DFT results

- cubic Laves phase LaAl2 (Fd-3m): linear response in r2SCAN electron-phonon mass enhancement parameter λ 0.63
- H-phase AlTi2C: linear response in r2SCAN electron-phonon mass enhancement parameter λ 0.16
- ZnCu2Ni (P4/mmm): linear response in r2SCAN electron-phonon mass enhancement parameter λ 0.12
- Pr2NI (P63/mmc): linear response in r2SCAN electron-phonon mass enhancement parameter λ 0.28
- Zr3NaN4 (Pm-3m), spin-orbit: if heavy: linear response in r2SCAN electron-phonon mass enhancement parameter λ 0.50
- Zr6ON2 (Pnnm): linear response in r2SCAN electron-phonon mass enhancement parameter λ 0.625
- rocksalt HfC (Fm-3m): linear response in r2SCAN electron-phonon mass enhancement parameter λ 0.19
- Al3Sc4Li (Im-3m), spin-orbit: if heavy: linear response in r2SCAN electron-phonon mass enhancement parameter λ 0.25
- Nb7B4C4 (Immm): linear response in r2SCAN electron-phonon mass enhancement parameter λ 0.40
- Ca2YO3 (Immm): linear response in r2SCAN electron-phonon mass enhancement parameter λ 0.38
- C14 Laves phase Mg2Ba: linear response in r2SCAN electron-phonon mass enhancement parameter λ 0.41
- CuNbSi (P4/nmm): linear response in PBEsol electron-phonon mass enhancement parameter λ 0.13
- Pd3NiSi4 (P2_1/m): linear response in r2SCAN electron-phonon mass enhancement parameter λ 0.35
- Zn2Zr4O (P4/mmm): linear response in r2SCAN electron-phonon mass enhancement parameter λ 0.45
- Ti2CN (R-3m): linear response in PBEsol electron-phonon mass enhancement parameter λ 0.44
- MgSc3N (Pm-3m): linear response in PBEsol electron-phonon mass enhancement parameter λ 0.48
- Er2NiSn6 (Cmmm): linear response in r2SCAN electron-phonon mass enhancement parameter λ 0.309
- Au2YSi2 (I4/mmm): linear response in PBEsol electron-phonon mass enhancement parameter λ 0.36
- ZnPd6La2 (P-3m1): linear response in r2SCAN electron-phonon mass enhancement parameter λ 0.16
- Sn2CaSr2N2 (P2_1/m): linear response in PBEsol electron-phonon mass enhancement parameter λ 0.24
- Hf2SiAs3 (P-4m2): linear response in r2SCAN electron-phonon mass enhancement parameter λ 0.468
- Nd2BC (C2/m): linear response in r2SCAN electron-phonon mass enhancement parameter λ 0.45
- V5P2N (Pbam): linear response in r2SCAN electron-phonon mass enhancement parameter λ 0.47
- Ta3Te2 (I4/mmm): linear response in r2SCAN electron-phonon mass enhancement parameter λ 0.54